First-principles data

- BeZnS2 [Pna21], (100) surface, 15.5 Å film: r²SCAN+D3(BJ) surface energy σ 0.73 J/m²
- MoRu4Al3 [P4/mmm], neutral Al-on-Ru antisite, 32-atom cell, from the pure elements: SevenNet-l3i5 (machine-learned potential) formation enthalpy 0.18 eV
- Ca4Cu [Pm-3m], Au substituting for Cu (AuCu), 1 in 8: optB88-vdW energy of substitution -1.48 eV
- LaZr2Sn [Cmcm]: DFT-LDA average DOS within approximately ±0.2 eV of the Fermi level 1.224 states/eV per atom
- HfTaTi2Se8 [Cm], sheet, 2 layers: r²SCAN+D3(BJ) average DOS within approximately ±0.2 eV of the Fermi level 0.379 states/eV per atom
- Zr2Fe2Cu [C2/c]: r2SCAN meta-GGA E_form 0.14 eV per atom
- FePt2 [P-62m], (10-10) surface, 6.4 Å film: r2SCAN meta-GGA surface energy σ 1.87 J/m²
- CaBiSbO6 [P312]: G0W0+BSE binding energy of the lowest zero-momentum exciton 0.933 eV, lowest optically allowed excitonic transition energy 3.443 eV, refractive index at 589 nm including excitonic effects 2.007
- SbTe5 [P2/m]: r²SCAN+SOC average DOS within approximately ±0.4 eV of the Fermi level 0.419 states/eV per atom
- MoCo2Ni [Fmmm]: SevenNet-0 (machine-learned potential) G_Hill 65.57 GPa, VRH-averaged elastic modulus E 180.1 GPa, second-order elastic constant C11 283.1 GPa, second-order elastic constant C12 207.9 GPa, second-order elastic constant C13 216.2 GPa, second-order elastic constant C33 285.1 GPa
- (11-20)-oriented MgHfAs2 surface [R-3m], 11.4 Å film: HISS+SOC (remark: doubtful: this k-mesh is coarse for a metal) electron affinity χ 4.24 eV
- LiB6C [Amm2], neutral B monovacancy (VB) (site 3 of 5), 64-atom cell, from the pure elements: r²SCAN+rVV10 (remark: doubtful: it includes the strain energy of another functional's geometry) formation enthalpy 5.17 eV
- MgZn7S4Se4 [P1], neutral Se monovacancy (VSe) (site 2 of 4), 32-atom cell, from the pure elements: SevenNet-l3i5+D3(BJ) (machine-learned potential) formation enthalpy 3.59 eV
- Ge4N4SO [Cm]: optB88-vdW (remark: doubtful: it includes the strain energy of another functional's geometry) E_form -0.38 eV per atom
- PdCu2 [I4/mmm], (001) surface, 17.8 Å film: vdW-DF-cx (remark: doubtful: it includes the strain energy of another functional's geometry) surface energy σ 2.24 J/m²
- (11-20)-oriented SrUO4 surface [R-3m], 5.8 Å film: HSE06 hybrid DFT E_vac − E_VBM 5.42 eV
- ZnSiO3 [Ibam], Sn substituting for Si (SnSi), 1 in 8: HSE06 hybrid DFT calculated largest gap near EF 4.847 eV, calculated E_LUMO − E_HOMO 4.847 eV
- (1 0 1)-oriented Ta3WMo2 surface [P4/mmm], 9.1 Å film: r²SCAN+SOC work function Φ 3.82 eV
- In5AlP5Sb [P3m1], Si substituting for P (site 2 of 5), 1 in 15: HSE06 hybrid DFT (remark: doubtful) total spin magnetic moment of the cell 0.000 μ_B, largest atomic spin magnetic moment 0.000 μ_B
- SrPd2Bi2 [P-1]: r2SCAN meta-GGA average DOS within approximately ±0.4 eV of the Fermi level 0.448 states/eV per atom
- (0 1 0)-oriented B4PAs2Sb surface [Cm], 3.4 Å film: HISS+SOC E_vac − E_VBM 6.13 eV
- Ta2NbW3C6 [Cm], neutral W monovacancy (VW) (site 2 of 3), 24-atom cell: GAM average DOS within approximately ±0.4 eV of the Fermi level 0.423 states/eV per atom
- HfTi7N4 [Imm2], (010) surface, 3.5 Å film: r²SCAN+SOC average DOS within approximately ±0.2 eV of the Fermi level 0.849 states/eV per atom
- Ni4Zn [R-3m], (10-11) surface, 4.3 Å film: DFT (PBEsol) total magnetic moment per atom 0.39 μB per atom